First-principles data

(110) AlWNbTi surface in #99, 4.6 Å film by rev-vdW-DF2 → WF 4.8 eV